{"formula": "Y2RuAgC", "sg": "P4/mmm", "case": "Zr substituting for Y, 1 in 12", "xc": "DFT (PBEsol)", "density of electronic states g(E) within roughly 0.4 eV on either side of the Fermi level [states/eV per atom]": 0.449}